Simulation summary

the gas-phase reaction PH2(iBu) → PH2 + iBu was studied in CCSD(T)//PBE0-D3(BJ), where its BDE_298 equals 289.7 kJ mol⁻¹.
the gas-phase reaction SiF3Br → SiF3 + Br was studied in ωB97M(2)//PBE0-D3(BJ), where its BDE_298 equals 414.1 kJ mol⁻¹.
the gas-phase reaction AsH2(vinyl) → AsH2 + vinyl was studied in CCSD(T)//PBE0-D3(BJ) (remark: not checked against measurements), where its BDE_298 equals 297.9 kJ mol⁻¹.
Within r²SCAN-D4//PBE0-D3(BJ), the gas-phase reaction SnMe3F → SnMe3 + F is found to have a BDE_298 of 514.1 kJ mol⁻¹.
Within PBE0-D3(BJ), the gas-phase reaction Al(NMe2)(OiPr)2 → Al(OiPr)2 + NMe2 (remark: not checked against measurements) is found to have a BDE_298 of 365.6 kJ mol⁻¹ and a reaction entropy ΔS_r (298 K, 1 bar) of 195 J/(mol K).
the gas-phase reaction SnCl4(NMe3) → SnCl4 + NMe3 was studied in PBE0-D3(BJ) (remark: not checked against measurements), where its BDE_298 equals 74.1 kJ mol⁻¹ and its reaction entropy ΔS_r (298 K, 1 bar) equals 172 J/(mol K).
the gas-phase reaction MgCp(nPr) → MgCp + nPr was studied in ωB97M-V//PBE0-D3(BJ) (remark: not checked against measurements), where its BDE_298 equals 257.4 kJ mol⁻¹, its Δ_rG (298 K, 1 bar) equals 210 kJ mol⁻¹, its Δ_rG (500 K, 1 bar) equals 176 kJ mol⁻¹ and its Δ_rG (700 K, 1 bar) equals 142 kJ mol⁻¹.
Within ωB97M-V//PBE0-D3(BJ), the gas-phase reaction Ir(iPr-amd)(CO)2 → Ir(CO)2 + iPr-amd (iPr-amd: N,N'-diisopropylacetamidinato) (remark: not checked against measurements; unsure, as CCSD(T) disagrees; spin-orbit coupling is treated only roughly) is found to have a BDE_298 of 413.6 kJ mol⁻¹, a Δ_rG (298 K, 1 bar) of 358 kJ mol⁻¹, a Δ_rG (500 K, 1 bar) of 318 kJ mol⁻¹ and a Δ_rG (700 K, 1 bar) of 278 kJ mol⁻¹.